Simulation summary

amorphous-phase LaAlO3, reaction La-O + H2 → La-H + H-O of one molecule with one La-O bond, at one 2.5 Å bond picked as typical, with the attacked La bonded to 8 O, and the leaving O to 1 Al and 3 La at angles of 92°, 98° and 104° to the bond / PBE0-D3(BJ) on r2SCAN+rVV10 geometries (remark: not checked against measurements; a learned potential made the glass; other bonds change too; the search is unsure in glasses with a metal; includes a lasting rearrangement of the glass) / energy of the molecular precursor state relative to the gas-phase molecule plus the empty glass: 1.06 eV
Si–O bond cleavage by HF in the low-k organosilicate cluster model Si(CH3)(OH)2-OSiH3 in aqueous solution, no further explicit waters, etchant at 1 mol/L, associative path / ωB97M-V/C-PCM//B3LYP-D4 (remark: this method missed its lab check) / overall free-energy barrier ΔG‡ (25 °C, largest climb from the reactants or any earlier minimum): 102.0 kJ/mol / log₁₀(k_TST/s⁻¹) per bond (25 °C, [etchant] = 1 M): -5.1
monoclinic zirconium oxide (P2_1/c), diffusion of interstitial vanadium, path: the lowest for long-range travel along one line, charge +2 / HSE06 (remark: a rival form or path lies close; the supercell may bias an open shell's anisotropy; not checked against measurements) / lowest eigenvalue of the saddle-point elastic dipole tensor relative to the orientation-averaged ground state (positive for lattice expansion): 1.8 eV / middle eigenvalue of ΔP = P_saddle − ⟨P_ground state⟩, with ⟨ ⟩ the average over orientations (positive for lattice expansion): 6.2 eV / largest eigenvalue of ΔP_ij = P_ij(saddle) − ⟨P_ij(ground state)⟩ averaged over orientations (positive for lattice expansion): 25.3 eV
HfZrO4 (HZO) (Pc), Rh on the Hf site, net spin 1 μB at charge -4 and 0 μB at charge -5, in a metastable form at charge -4 / HSE06 (remark: it has rearranged away from the named sites; one charge is never the lowest (negative U)) / mass-weighted displacement ΔQ between charge states -4 and -5: 3.31 amu^½ Å / ΔR_max between charge states -4 and -5: 0.26 angstrom
NbB2 (P6/mmm), O migration by the interstitial mechanism, in the fastest direction, within the (001) plane / PBEsol + harmonic transition-state theory on rescaled r2SCAN geometries and vibrations (remark: not checked against measurements; the real crystal is probably full of vacancies, unlike this ideal one; most of the impurity would be trapped at vacancies, so a measured diffusivity would be lower) / log10 of the diffusion coefficient in m²/s at 100 °C: -18.4 / log10 of the diffusion coefficient in m²/s at 400 °C: -13.3 / log10 of the diffusion coefficient in m²/s at 800 °C: -10.9 / effective activation energy of diffusivity, −k_B d(ln D)/d(1/T), at 400 °C: 0.86 eV / log10 D_0 (D_0 in m²/s, T = 400 °C): -6.9
Ruddlesden-Popper Sr5Ti4O13 with 2 Ca for Sr in 2 formula units, lowest arrangement found, stress-free, space group Cc, the ideal Ruddlesden-Popper cell's axes a ≤ b / r2SCAN+rVV10 (remark: not checked against measurements; the cell is polar, so this may be a frozen ferroelectric's response; includes local shifts around the defects) / P_ion (formal charges): 5.6 μC/cm²
tetragonal germanium oxide, N on the O site neighboring N on the O site, charge 0, spin 1, about C2h symmetry, nucleus: Ge with 5 O at 1.86 to 1.92 Å and 1 N at 1.91 Å, 1.91 Å from the atom with the most spin, mean of 4 alike / PBEsol on HSE06 geometries (remark: the isotropic part lacks core polarization) / isotropic hyperfine coupling A_iso of the ⁷³Ge nucleus: 9.13 MHz / anisotropic ⁷³Ge hyperfine coupling constant b (A∥ = a + 2b): 0.18 MHz
gaseous Nb(iPr)Cl4, name: tetrachloro(isopropyl)niobium / binary-encounter-Bethe (BEB) theory on Hartree-Fock orbitals with an ωB97M-V threshold (remark: not checked against measurements) / total electron-impact ionization cross section at 70 eV: 23.4 Å² / total electron-impact ionization cross section at 100 eV: 22.7 Å² / total electron-impact ionization cross section at 200 eV: 17.9 Å² / total electron-impact ionization cross section at 500 eV: 10.4 Å² / total electron-impact ionization cross section at 1000 eV: 6.30 Å²